Formula & Case & Functional & Remark & ²H quadrupole coupling constant C_Q [MHz] & Electric field gradient asymmetry parameter \\
\hline
amorphous InGaZnO4 of low density (5.53 g/cm³) & H atom (neighbours Zn at 1.65 Å (which has 3 O), In at 1.85 Å (4 O); nearest O at 2.74 and 2.88 Å) at interstitial H (charge -1; as H on metal; nearest metals Zn at 1.7 Å, In at 1.9 Å, Ga at 3.1 Å, Ga at 3.4 Å and Zn at 3.4 Å) & DFT (r2SCAN) & such values missed their lab check, which had only other elements; a learned potential made the glass; usually not the lowest form at this charge & 0.078 & 0.18 \\